We ran rev-vdW-DF2 on the band of the Si-O stretch of OH bonded to Si (the lower in wavenumber of 2 such; one mode per cell) at the reacting site before the step O-H* + O-SiCl3* → (O)2SiCl2* + HCl (earlier: SiCl4 binds at O-H and loses Cl as HCl) on a-SiO<sub>2</sub> with 4.1 surface OH sites per nm² (cell covering 1.5 square nanometres) (remark: one small patch, and a learned potential made the glass) and found that its avg. bond length (stretching bonds) is 1.642 Å.